## ThCoRuB2 in C2/c
r2SCAN results
E_f: -0.53 eV atom⁻¹